Boltzmann transport at a constant relaxation time (r2SCAN's bands fitted to HSE06's, with spin-orbit coupling) predicts that Mg$_{5}$CdS$_{6}$ (C2/m, #12) has a conductivity mass with 10²¹ holes per cm³ at 600 K of 1.12 mₑ, a Seebeck coefficient with 10²¹ holes per cm³ at 600 K from the bands alone of 143.7 μV/K, a ratio of the best axis's peak power factor with electrons at 600 K to the worst axis's at that doping of 1.2, a ratio of the best axis's peak power factor with holes at 600 K to the worst axis's at that doping of 1.3, a complexity factor with 10²¹ electrons per cm³ at 600 K of 1.9 and a complexity factor with 10²¹ holes per cm³ at 600 K of 4.1.

Boltzmann transport at a constant relaxation time (r2SCAN's bands fitted to HSE06's, with spin-orbit coupling) gives CsZnTiOF$_{5}$ (Imma, #74) a conductivity mass with 10²¹ holes per cm³ at 600 K of 3.04 mₑ, a Seebeck coefficient with 10²¹ holes per cm³ at 600 K from the bands alone of 244 μV/K, a ratio of the best axis's peak power factor with electrons at 600 K to the worst axis's at that doping of 448.5, a ratio of the best axis's peak power factor with holes at 600 K to the worst axis's at that doping of 21.9, a complexity factor with 10²¹ electrons per cm³ at 600 K of 4.8 and a complexity factor with 10²¹ holes per cm³ at 600 K of 3.5.